Task: estimate the HSE06 result for a neutral Co vacancy in BaCo2P2O8 (space group R-3) (52-atom cell).
Answer: theoretical gap between filled and empty levels 0.189 eV, net spin moment of the cell 23 μB and largest spin moment on one atom 2.983 μB

Q: What does rev-vdW-DF2 give for CuAg3Br2Cl6 (space group Cm)?
A: The density of states within about 0.4 eV of the Fermi level is 0.630 states/eV per atom.

Q: What does r2SCAN+D3(BJ)+SOC give for Ti-site Cd in MoSi2-type PdTi2 (space group I4/mmm) (site fraction 1/18) (remark: doubtful: it includes the strain energy of another functional's geometry)?
A: The substitution energy is 0.92 eV.

Task: estimate the HSE06 result for MgCu2SnTe4 (space group I-42m).
Answer: theoretical gap between filled and empty levels 0.986 eV